Calculated properties

We ran r2SCAN meta-GGA on monoclinic Au<sub>2</sub>AgBa<sub>2</sub>(20-1) surface [C2/m, no. 12] and found that its WF is 2.2 eV. We ran PBEsol+DMFT at 600 K with a fixed double counting, paramagnetic on orthorhombic NiBaGe [Pnma, no. 62] and found that its DMFT-calculated electronic gap of the paramagnet is 0.0 eV, its DMFT mass renormalization is 1.16, its γ per formula unit (DMFT) is 6.2 mJ/(mol K²), its largest instantaneous local magnetic moment along one axis from DMFT is 0.96 Bohr magnetons and its largest PM-state long-lived site magnetic moment along one axis calculated with DMFT is 0.07 Bohr magnetons. We ran r²SCAN+rVV10 on rhombohedral AsP [R3m, no. 160] and found that its magnetic moment is 0.0 μB per atom. We ran r2SCAN meta-GGA on hexagonal SnIrLa(11-20) surface [P-62m, no. 189] and found that its E<sub>surf</sub> is 1.1 J/m2. We ran r2SCAN meta-GGA on tetragonal Al<sub>2</sub>SiS [I-42d, no. 122] and found that its heat of formation is -0.4 eV per atom. When ThPtP [P-6m2] is calculated with r2SCAN meta-GGA, the magnetic moment is 0.0 μB per atom. We ran r2SCAN meta-GGA on Rh2CoSn [I4/mmm] and found that its heat of formation is -0.3 eV per atom. We ran r2SCAN meta-GGA on Lu2MnSe4 [Fd-3m] and found that its rigidity modulus is 23 GPa and its E is 61 GPa. We ran r2SCAN meta-GGA on orthorhombic Sc<sub>6</sub>BiS<sub>4</sub> [Cmcm, no. 63] and found that its crystal density is 4.65 g/cm3, its decomposition energy ΔE<sub>d</sub> (compound minus competing phases) is 18 meV atom⁻¹, its atomization energy per atom is 5.17 eV per atom and its electronic density of states at the Fermi level N(E<sub>F</sub>) is 0.52 per eV per atom. We ran r2SCAN meta-GGA on tetragonal Ca<sub>3</sub>BN<sub>3</sub>(110) surface [P4/mmm, no. 123] and found that its ionisation energy is 2.8 eV. When alpha-Co<sub>2</sub>Si is calculated with PBEsol+DMFT at 600 K with a fixed double counting, the percentage of magnetic-ion-derived states at the poorer edge of the DMFT gap E<sub>g</sub>, reported as 0 if E<sub>g</sub> is zero or set by a wide band is 0.00 %. We ran r2SCAN meta-GGA on the (103) surface of MgMn2S4 [I41/amd] (remark: may be polar) and found that its E<sub>surf</sub> is 0.6 J/m2. When hexagonal Sn<sub>6</sub>Mn<sub>6</sub>Tm [P6/mmm, no. 191] is calculated with PBEsol+DMFT at 600 K with a fixed double counting (remark: 4f levels left out; 4f moments left out), the percentage of magnetic-ion-derived states at the poorer edge of the DMFT gap E<sub>g</sub>, reported as 0 if E<sub>g</sub> is zero or set by a wide band is 0.00 % and the mean long-time local moment on manganese in dynamical mean-field theory is 3.05 Bohr magnetons. When tetragonal CoEuGe<sub>3</sub>(101) surface [I4mm, no. 107] is calculated with r2SCAN meta-GGA, the E<sub>surf</sub> is 1.1 J/m2. We ran DFT (PBEsol) on orthorhombic GaRhY [Pnma, no. 62] and found that its incompressibility is 121 GPa. We ran r2SCAN meta-GGA on Cu2As2O7 [C2/c] and found that its rigidity modulus is 38 GPa and its E is 97 GPa. When cubic Sn<sub>2</sub>Lu<sub>2</sub>O<sub>7</sub> [Fd-3m, no. 227] is calculated with G0W0 with the Bethe-Salpeter equation (from r²SCAN), the theoretical optical bandgap at the G0W0/BSE level is 4.74 eV, the lowest direct exciton energy (G0W0+BSE) is 4.74 eV and the theoretical exciton binding energy included in the optical gap is 0.26 eV. When the (10-13) surface of ScRh3Al2 [P-3m1] is calculated with r2SCAN meta-GGA, the E<sub>surf</sub> is 2.1 J/m2. When the (110) surface of Rh7Pt [Fm-3m] is calculated with r2SCAN meta-GGA, the E<sub>surf</sub> is 2.6 J/m2. When triclinic Fe<sub>9</sub>O<sub>10</sub> [P-1, no. 2] is calculated with r²SCAN+U+rVV10, the volume per atom is 10 Å³/atom. We ran r2SCAN meta-GGA on rhombohedral Ni<sub>4</sub>As<sub>3</sub>SeS<sub>4</sub> [R3, no. 146] (remark: the magnetic order is undecided) and found that its magnetic moment is 0.1 μB per atom. When monoclinic Mg<sub>5</sub>P<sub>8</sub> [C2/m, no. 12] is calculated with r2SCAN meta-GGA, the volume per atom is 18 Å³/atom. We ran r²SCAN+rVV10 on rock-salt PbSe [Fm-3m, no. 225] and found that its magnetic moment is 0.0 μB per atom. When orthorhombic NbTi<sub>2</sub>Si [Cmcm, no. 63] is calculated with r2SCAN meta-GGA, the volume per atom is 16 Å³/atom.